* lone Mn adatom on an octahedrally coordinated (1T) HfSe2 monolayer: HSE06//r²SCAN+rVV10 (remark: the same calculation in r2SCAN+rVV10 missed its lab check on barriers; the program warned about an electronic state; may depend on the cell and k-mesh) E_a for hopping along the fast-diffusion direction 0.476 eV
* Pt (isolated adatom) on HfO2 (monoclinic, bare (-111) face): PBEsol (remark: the same calculation in r2SCAN+rVV10 missed its lab check on barriers; the adatom is metastable, as it's lower once it enters or rearranges the surface) E_a for hopping along the fast-diffusion direction 1.096 eV
* single oxygen atom on the (211) face of tungsten: r²SCAN+rVV10 (remark: this method missed its lab check on barriers; the program warned about an electronic state; the slab's magnetism may be an artefact) E_a for hopping along the fast-diffusion direction 1.024 eV, activation energy for adatom hopping in the second easiest direction 1.710 eV
* lone Y adatom on TiN(111) with O filling all the sites that the next N layer would occupy: r²SCAN+rVV10 (remark: this method missed its lab check on barriers; an idealized termination) E_a for hopping along the fast-diffusion direction 0.883 eV
* single bismuth atom on the (100) face of rhodium: RPBE (remark: the same calculation in r2SCAN+rVV10 missed its lab check on barriers) E_a for hopping along the fast-diffusion direction 0.789 eV
* a single Co adatom on Cu(111) with Ta in a quarter of its top layer: r²SCAN+rVV10 (remark: not checked against measurements; the adatom is metastable, as it's lower once it enters or rearranges the surface; it may sink or react before it hops; functionals disagree on its spin; the added element's arrangement is assumed) E_a for hopping along the fast-diffusion direction 0.145 eV, adatom–substrate atom exchange barrier 0.333 eV
* single oxygen atom on the (10-10) face of ruthenium: RPBE (remark: the same calculation in r2SCAN+rVV10 missed its lab check on barriers; the slab's magnetism may be an artefact) E_a for hopping along the fast-diffusion direction 0.418 eV
* isolated Mn(ads) on biaxially strained Ir(111) (ε = −3%, compressive): r²SCAN+rVV10 (remark: not checked against measurements) E_a for hopping along the fast-diffusion direction 0.149 eV
* one W adatom on 0.25 ML N/Pt(111): RPBE (remark: not checked against measurements; the adatom is metastable, as it's lower once it enters or rearranges the surface; it may sink or react before it hops; the added element's arrangement is assumed) E_a for hopping along the fast-diffusion direction 1.155 eV
* single rhodium atom on the (100) face of nickel: r²SCAN+rVV10 (remark: this method missed its lab check on barriers) E_a for hopping along the fast-diffusion direction 0.900 eV, adatom–substrate atom exchange barrier 1.155 eV
* single antimony atom on the (111) face of gold: r²SCAN+rVV10 (remark: this method missed its lab check on barriers) E_a for hopping along the fast-diffusion direction 0.216 eV
* single iridium atom on the (100) face of silver: RPBE (remark: the same calculation in r2SCAN+rVV10 missed its lab check on barriers; functionals disagree on its spin) E_a for hopping along the fast-diffusion direction 1.107 eV, adatom–substrate atom exchange barrier 0.292 eV
* a single Y adatom on Ti(0001): PBEsol (remark: the same calculation in r2SCAN+rVV10 missed its lab check on barriers; the program warned about an electronic state) E_a for hopping along the fast-diffusion direction 0.072 eV
* Ag adatom/4H-SiC(0001):H (one H on each outermost Si): r²SCAN+rVV10 (remark: this method missed its lab check on barriers; the search for paths was incomplete) E_a for hopping along the fast-diffusion direction 0.019 eV
* a single Al adatom on Al(111) under 1.5% of biaxial compression: PBEsol (remark: not checked against measurements) E_a for hopping along the fast-diffusion direction 0.026 eV
* single Si adatom on clean NiAl(110): r²SCAN+rVV10 (remark: this method missed its lab check on barriers) E_a for hopping along the fast-diffusion direction 0.549 eV, activation energy for adatom hopping in the second easiest direction 0.678 eV
* single Mn atom adsorbed on monolayer MoTe2: r²SCAN+rVV10 in VASP (remark: this method missed its lab check on barriers) E_a for hopping along the fast-diffusion direction 0.240 eV
* single Ag adatom on clean RuO2(110): rev-vdW-DF2 (remark: the same calculation in r2SCAN+rVV10 missed its lab check on barriers; a lower route may have been missed) E_a for hopping along the fast-diffusion direction 0.232 eV
* single iron atom on the (110) face of tantalum: PBEsol (remark: the same calculation in r2SCAN+rVV10 missed its lab check on barriers; functionals disagree on its spin) E_a for hopping along the fast-diffusion direction 0.551 eV
* single zinc atom on the (211) face of molybdenum: RPBE (remark: the same calculation in r2SCAN+rVV10 missed its lab check on barriers) E_a for hopping along the fast-diffusion direction 0.265 eV, activation energy for adatom hopping in the second easiest direction 0.793 eV, adatom–substrate atom exchange barrier 1.494 eV
* single iridium atom on the (0001) face of zirconium: r²SCAN+rVV10 (remark: this method missed its lab check on barriers; the adatom is metastable, as it's lower once it enters or rearranges the surface; the slab's magnetism may be an artefact) E_a for hopping along the fast-diffusion direction 0.432 eV
* single Pb atom adsorbed on the H-passivated Si(100)-2×1 surface with one H per dimer atom: HSE06//r²SCAN+rVV10 (remark: the same calculation in r2SCAN+rVV10 missed its lab check on barriers; assumes that the spin changes freely along the path) E_a for hopping along the fast-diffusion direction 1.493 eV
* single Bi adatom on clean GaN(10-10): PBEsol (remark: the same calculation in r2SCAN+rVV10 missed its lab check on barriers) E_a for hopping along the fast-diffusion direction 0.644 eV, activation energy for adatom hopping in the second easiest direction 1.430 eV
* a single Re adatom on Pd(111): r²SCAN+rVV10 (remark: this method missed its lab check on barriers; functionals disagree on its spin; the slab's magnetism may be an artefact) E_a for hopping along the fast-diffusion direction 0.085 eV